First-principles data

Within PET-OMat-S+D3(BJ) (machine-learned potential), HInKSb [R3m] is found to have a ΔH_f of -0.25 eV per atom.

Si substituting for Ga (site 2 of 3) in In3Ga3N4As2 [P3m1] (1 in 9) was studied in PBEsol, where its substitution energy equals -0.42 eV.

I3Ru [R-3] was studied in r2SCAN+rVV10, where its mean atomic volume equals 31.9 Å³ per atom.

Within HISS, AuBi2Cd7Pd8 [C2] is found to have a computed E_gap of 0.00 eV.

Within HSE06, a (11-20)-oriented film of As2IrLa (film thickness ~10 Å, plane indexed on the ordered lattice, Y replacing the outermost La atoms) is found to have a density of states within about 0.2 eV of the Fermi energy of 0.315 states/eV per atom.

The (0001) surface of NbRu3 [P63/mmc] (6.5 Å thin film) was studied in HSE06, where its density of states within about 0.2 eV of the Fermi energy equals 0.704 states/eV per atom.

Within GW (G0W0 from PBEsol), a sheet of Mo2STe3 [C2/m] (2 layers) is found to have a computed E_gap of 1.12 eV.

Within LDA, the (010) surface of Al3GaN2P2 [Cm] (8.6 Å thin film) is found to have a computed minimum direct band gap of 1.044 eV.

Within r²SCAN, the Cu_i^0 defect in Br3NbTe [P2/c] (simulation box of 40 atoms) is found to have a net spin magnetisation per cell of 1 μB and a largest atomic spin magnetic moment of 0.670 μB.

A (010)-oriented film of CdMgTe5Zn3 (film thickness ~9 Å, plane indexed on the ordered lattice, S replacing the outermost Te atoms) was studied in HSE06, where its computed minimum direct band gap equals 2.400 eV.

Within PBEsol, the (100) surface of Ag2AsSbSr [P4/nmm] (4.6 Å thin film) is found to have a work function φ of 4.20 eV.

Hf3N4 [R-3m] was studied in PBEsol, where its ΔH_f equals -1.67 eV per atom.